First-principles data

CHf2N3V2 [P4/mmm] was studied in r2SCAN+SOC (remark: doubtful), where its magnetic moment per atom equals 0.39 μB/atom.

Experimentally, Fe2O3 (R-3c) has a saturation moment per atom of 0.002 μB (α (hematite), in a saturating field, along perpendicular to [111], weak ferromagnetic moment of canted antiferromagnet). Fe2O3 [R-3c] was studied in DFT-PBEsol, where its magnetic moment per atom equals 0.40 μB/atom.